Simulation summary

Sn3ZnO4 (space group P4mm, #99), pressure: 1 GPa
functional: rev-vdW-DF2
calculated E_g: 1.0 eV

cubic BaSO4
functional: PBE0@PBE
calculated E_g: 7.0 eV

AlSb (space group F-43m, #216), under uniaxial strain of -2.4% in the [110] direction, other dimensions fixed
functional: GW (G0W0@PBE)
calculated E_g: 1.5 eV
experiment: unstrained AlSb (zincblende, F-43m): band gap 1.58 eV (300 K)

Al2Ta5TiC4 (space group P3m1, #156), uniaxially strained by -0.8% along [11-20]
functional: DFT-PBE
calculated E_g: 0.0 eV

SnHf3O8 (space group P2/m, #10), pressure: 3 GPa
functional: GW (G0W0@PBEsol)
calculated E_g: 4.7 eV

zinc-blende AlP (space group F-43m)
functional: GW (G0W0@PBE)
calculated E_g: 2.4 eV
experiment: band gap 2.45 eV (300 K)

PdTa3Si4 (space group Pm, #6)
functional: DFT-PBEsol
calculated E_g: 0.0 eV

YGa2BN4 (space group Pm, #6)
functional: HSE06@PBE
calculated E_g: 2.6 eV

HfZrS2Se2 (space group C2), C2 order with 67% unlike pairs
functional: DFT-PBEsol
calculated E_g: 1.5 eV

MoWO6 (space group P4cc, #103), ε_biax = -2.25% in the (001) plane
functional: DFT (r2SCAN)
calculated E_g: 1.3 eV

Al2GaInP4 (space group Cm, #8), ε_biax = -1.5% in the (001) plane
functional: HSE06@PBE
calculated E_g: 2.0 eV

Al5In3Sb8 (space group Cm, #8)
functional: DFT-PBEsol
calculated E_g: 0.7 eV

MoZnCa2O6 (space group I4/m, #87)
functional: HSE06@PBE
calculated E_g: 4.2 eV

GeSiC2 (space group P6_3mc, #186)
functional: r2SCAN+D3(BJ)
calculated E_g: 2.7 eV

TaNb3C2N2 (space group Pmm2), -2.25% biaxial strain in the (100) plane
functional: PW91
calculated E_g: 0.0 eV

AuZr2 (space group I4/mmm, #139)
functional: DFT (r2SCAN)
calculated E_g: 0.0 eV

B2PN, sheet, +0.8% uniaxial strain along a shortest lattice vector
functional: hybrid DFT (HSE06)
calculated E_g: 2.9 eV

NiPtGeSi (space group P2_1/m, #11), under uniaxial strain of +3% in the [010] direction, other dimensions fixed
functional: revTPSS
calculated E_g: 0.0 eV

GeTiO3 (space group R-3, #148), ε_biax = -2% in the (0001) plane
functional: DFT-PBEsol
calculated E_g: 1.0 eV

Al5P3Sb2 (space group R3m), on the lattice of Al5P3As2
functional: DFT-PBE
calculated E_g: 0.0 eV

Ga3AlSc2Sb6 (space group Cm, #8), pressure: 1.5 GPa
functional: DFT-PBE
calculated E_g: 0.0 eV

SnSiC2 (space group R3m)
functional: PBE0@PBE
calculated E_g: 2.3 eV

WO2 (space group Cmcm, #63)
functional: DFT-PBEsol
calculated E_g: 0.0 eV

BiTeI, atomically thin sheet
functional: HSE03
calculated E_g: 2.0 eV